Formula, Space group, Case, Functional, Remark, Surface energy per unit area [J/m^2], observed
omega-Zr(20-21) slab, "P6/mmm, no. 191", -, r2SCAN meta-GGA, -, 1.84, "Zr (α (hcp), P63/mmc): mean surface energy 1.9 J/m²"
CsSb5Te8(20-1) slab, "C2/m, no. 12", -, r2SCAN+rVV10, -, 0.21, -
BaLaMgRuO6, I-4, (100) surface, r2SCAN meta-GGA, -, 1.25, -
Ca3As2P(11-20) slab, "P-62m, no. 189", -, r2SCAN meta-GGA, -, 0.78, -
Ti6C3O2, C2/m, (10-1) surface, r2SCAN meta-GGA, -, 1.80, -
CaCoSi2(100) slab, "Cmcm, no. 63", no spin, r2SCAN meta-GGA, -, 1.32, -
BiInTe(100) slab, "P2_1/m, no. 11", -, r2SCAN+rVV10, -, 0.21, -
Ti4BN2(023) slab, "Cmcm, no. 63", -, r2SCAN meta-GGA, -, 2.40, -
Hf6Fe5Cu(100) slab, "Immm, no. 71", -, r2SCAN meta-GGA, -, 2.19, -
ScRh3Al2(10-13) slab, "P-3m1, no. 164", -, r2SCAN meta-GGA, -, 2.09, -
MnFe4(013) slab, "Fmmm, no. 69", -, r2SCAN meta-GGA, -, 2.12, -
Mn2Al3, P4132, (110) surface, r2SCAN meta-GGA, -, 1.49, -
V4Mn3Os(111) slab, "Pmmm, no. 47", -, r2SCAN meta-GGA, -, 2.64, -
Ti2Ge3, Cmce, (150) surface, r2SCAN meta-GGA, -, 1.35, -
rock-salt ZrN(100) slab, "Fm-3m, no. 225", -, r2SCAN meta-GGA, -, 1.59, -
Co4GaSn3(21-31) slab, "R3, no. 146", -, r2SCAN meta-GGA, -, 1.00, -
Ca3N2(11-20) slab, "R-3c, no. 167", -, r2SCAN meta-GGA, -, 1.07, -
Ti2Re(001) slab, "I4/mmm, no. 139", -, DFT (PBEsol), -, 1.65, -
Ta2NbOs(331) slab, "Fm-3m, no. 225", -, r2SCAN meta-GGA, -, 3.08, -
CaCd3O4(201) slab, "Cmmm, no. 65", -, r2SCAN meta-GGA, -, 0.76, -
D03 Fe3Ga(210) slab, "Fm-3m, no. 225", -, r2SCAN meta-GGA, -, 2.00, -
Pd2SeI2(112) slab, "I4_1/amd, no. 141", -, r2SCAN+rVV10, -, 0.46, -
PbUO2(SeO3)2(110) slab, "Pmc2_1, no. 26", -, r2SCAN meta-GGA, -, 0.23, -
NH4CaCl3(100) slab, "Pmc2_1, no. 26", -, r2SCAN meta-GGA, -, 0.26, -
Cu2B2SeS3, C2, (11-1) surface, r2SCAN meta-GGA, -, 0.32, -
AsSeS(111) slab, "C2/m, no. 12", -, r2SCAN+rVV10, perhaps lowered by a distortion, 0.15, -
MgAu2SnS4(100) slab, "P-42m, no. 111", -, r2SCAN meta-GGA, perhaps lowered by a distortion, 0.19, -
C14 TiZn2(10-10) slab, "P6_3/mmc, no. 194", -, DFT (PBEsol), -, 1.81, -
Fe3Co7, C2/m, (010) surface, r2SCAN meta-GGA, -, 2.53, -
B2 MgAu(211) slab, "Pm-3m, no. 221", -, r2SCAN meta-GGA, -, 1.03, -
LiCdSb(10-10) slab, "P6_3mc, no. 186", -, r2SCAN meta-GGA, -, 0.37, -
Ga2AlAsS3(101) slab, "Cm, no. 8", -, r2SCAN+rVV10, may be polar, 0.72, -